Simulation summary

Formula  Symmetry  System  Functional  Remark  Result
baddeleyite-type hafnium(IV) oxide  -  complex formed by a Ti dopant on a Hf site and a Si dopant on a Hf site, charge -1, spin 1/2, about C1 symmetry, nucleus: O with 1 Ti at 2.12 Å and 3 Hf at 2.13 to 2.21 Å, 2.12 Å from the atom with the most spin  DFT-HSE06  -  ¹⁷O hyperfine coupling (Axx + Ayy + Azz)/3 2.62 MHz; anisotropic ¹⁷O hyperfine coupling constant b (A∥ = a + 2b) -2.29 MHz; ¹⁷O nuclear quadrupole coupling e²Qq/h -0.83 MHz; quadrupolar asymmetry parameter ηQ 0.35; atomic spin population (Voronoi partitioning) 0.016 electrons; l = 1 component of the spin population in the atom's PAW sphere 0.002 electrons
adsorbate-free Ta(110) surface  -  ordered monolayer of the amine C8H19N (R-NH2 → RNH2*, R = octyl), 4.35 molecules per nm², 1 per cell  rev-vdW-DF2  -  tail gauche bond count 0 per cell; average number of bonds between adsorbate and surface, Nb 1 per molecule; N–Ta adsorption bond length (N of the molecule, Ta of the surface) 2.34 Å
a-InZnO (In:Zn = 1:1)  -  In atom (bonded to 5 O; 2.20 Å from the defect) at an O vacancy (charge +2; the missing O was bonded to 2 In and 2 Zn; nearest metals In at 2.2 Å, Zn at 2.3 Å, Zn at 2.5 Å, In at 2.7 Å and Zn at 2.9 Å)  HSE06 on r2SCAN geometries  such values missed their lab check, which had only other elements; a learned potential made the glass; includes a lasting rearrangement of the glass; the sign means little, as η is near 1  ¹¹⁵In nuclear quadrupole coupling constant (C_Q) 314 MHz
α-cristobalite SiO2(101) with 4.9 F per nm²  -  etch step (*O)2SiF2 + Cl2(g) → (*O)SiClF2 + *OCl (Cl2 breaking the Si-O back bond; once the site has reacted with 1 HF), 1.63 nm² cell  RPBE//r2SCAN+rVV10  r2SCAN+rVV10 missed its lab check on barriers; a higher saddle may lie on the way; a lower path may exist  E_act (adsorbed reactants → TS) 2.51 eV; ΔE‡ measured from the separated reactants 2.68 eV; reverse barrier height 1.05 eV; effective activation energy Ea,eff (greatest rise from any state to any later state) 2.68 eV
pristine GaN (10-10) facet  -  surface N atom (bonded to 3 Ga, and to Si of the adsorbate; 0.1 Å above the adsorbate-free surface's top heavy atom; one of 2 alike) beside reacted Si2Cl6 (split into Cl4Si2 (on Ga and N) and 2 × Cl (on Ga)), coverage 1.01 per nm²  r2SCAN ΔSCF on r2SCAN+rVV10 geometries  its lab check passed, but had no case like this; other products may be lower  N 1s core-level binding energy (CLBE, from the surface's pre-adsorption vacuum level, aligned to one measured peak) 402.86 eV; ΔEB(N 1s) relative to the substrate line 1.08 eV; initial-state N 1s chemical shift referenced to the substrate signal 0.88 eV; final-state contribution to the N 1s core-level shift relative to the substrate peak 0.20 eV
SiI adsorbed on Si-terminated HfSi(210) (axes b < c < a)  -  -  RPBE//rev-vdW-DF2  the same calculation in rev-vdW-DF2 missed its lab check; some starts fell apart, so it may be short-lived  formation energy relative to SiH4(g), HI(g) and H2(g) -0.86 eV
Y2Si2O7 in the amorphous state  -  reaction Y-O + NH3 → Y-NH2 + H-O of one molecule with one Y-O bond, at one 2.39 Å bond picked for a low transition state, with the attacked Y bonded to 8 O, and the leaving O to 1 Si and 2 Y at angles of 92° and 112° to the bond  PBE0-D3(BJ) on r2SCAN+rVV10 geometries  not checked against measurements; a learned potential made the glass; other bonds change too; the search is unsure in glasses with a metal  energy of the molecular precursor state relative to the gas-phase molecule plus the empty glass -0.38 eV
amorphous Al2O3 with a surface OH density of 7.2 nm⁻²  -  C atom (in a molecule with no bond to the surface; bonded to H, 2 C and Mo; one of 12 alike) of intact adsorbed Mo(C6H6)2, coverage 0.90 per nm²  r2SCAN+rVV10  one small patch, and a learned potential made the glass; the surface is metastable, as it has a lower form  r(C-H) 1.08 Å; bonded C–C distance 1.42 Å; r(C-Mo) 2.26 Å; vertical distance above the highest heavy atom of the adsorbate-free surface 0.3 Å
interstitial P in amorphous Ru50Ti50  -  relaxed from the largest voids, mean over sites  RPBE on r2SCAN geometries  not checked against measurements; a learned potential made the glass; the glass settled further at some sites  solution energy relative to bulk P -1.87 eV; E_sol(TS) of the lowest-barrier hop, ref. bulk P -0.98 eV
2H-tungsten(IV) selenide  -  C dopant on a W site  DFT-HSE06  -  double acceptor level (-/2-) above Ev 1.21 eV; double acceptor level (-/2-) below Ec 0.31 eV
MgZn3Se4  P-43m  Zr on Zn's site, an ordered alloy  DFT-r2SCAN  the spin is unsure  number of unpaired electrons per defect of charge +2 0.0; number of unpaired electrons per defect of charge +1 1; number of unpaired electrons per defect of charge 0 2; local magnetic moment on the Zr atom in charge state +1, within its PAW sphere 0.66 μ_B; local magnetic moment on the Zr atom in charge state 0, within its PAW sphere 1.20 μ_B
substitutional Cu–V_Ru pair diffusion along the Σ3 (111)[1-10] symmetric tilt grain boundary in CsCl-type RuAl  -  -  RPBE  not checked against measurements  migration energy barrier in the [1-10] direction 2.45 eV; migration energy barrier in the [11-2] direction 2.45 eV; lowest-direction migration energy relative to bulk 0.34 eV; migration barrier in the easiest direction minus the bulk's, plus the segregation energy -0.47 eV
amorphous In-Ga-Zn oxide (In:Ga:Zn = 2:1:2)  -  O atom (bonded to 2 In and 1 Ga; 3.16 Å from the defect) at an O vacancy (charge +2; the missing O was bonded to 1 In, 1 Ga and 1 Zn; nearest metals Ga at 1.9 Å, Zn at 2.0 Å, In at 2.6 Å, Ga at 3.3 Å and Ga at 3.3 Å)  HSE06 on r2SCAN geometries  such values missed their lab check; a learned potential made the glass; includes a lasting rearrangement of the glass  electric quadrupole coupling constant C_Q of the O-17 nucleus 5.36 MHz
Si(100)(2×1) with 0.5 ML OH and 0.5 ML H paired on each dimer, with OH confined to one side of the row  -  surface Si atom (bonded to 3 Si, and to Si of the adsorbate; 1.6 Å below the adsorbate-free surface's top heavy atom) beside reacted SiF2 (turned into F2HOSi (with OH from the slab, on Si)), coverage 0.85 per nm²  HSE06 ΔSCF on r2SCAN+rVV10 geometries  its lab check passed, but had no case like this; the surface is metastable, as it has a lower form; other products may be lower  Si 2p3/2 core-level binding energy (CLBE, from the surface's pre-adsorption vacuum level, aligned to one measured peak) 103.82 eV; ΔEB(Si 2p3/2) relative to the substrate line 0.14 eV
AlN(0001) with 75% F coverage relative to the top-layer Al sites  -  W atom (bonded to 6 F, and to F of the surface) of intact adsorbed WF6, coverage 1.00 per nm²  r2SCAN on r2SCAN+rVV10 geometries  the slab has an unscreened polarization field; a bond of the surface opens; less sure, as electrons probably drifted into a level that the hole pulls down  atoms-in-molecules (AIM) charge on W with the core vacancy present and its charge counted 3.18 e; Bader electron gain ΔN of the adsorbate in response to core ionization (overestimates the transferred charge) 0.65
4H-carborundum  -  complex formed by a B dopant on a C site and an Al dopant on a Si site, 4H polytype, charge -1, spin 1/2, on the hexagonal site of Si and the quasi-cubic site of C, about Cs symmetry, nucleus: Si with 3 C at 1.89 to 1.91 Å and 1 B at 1.91 Å, 1.91 Å from the atom with the most spin, mean of 2 alike  DFT-HSE06  the isotropic part lacks core polarization  ²⁹Si principal hyperfine coupling constant (smallest in magnitude) 14.5 MHz; median-magnitude eigenvalue of A(²⁹Si) 20.4 MHz; largest-magnitude principal value of the ²⁹Si hyperfine tensor 22.6 MHz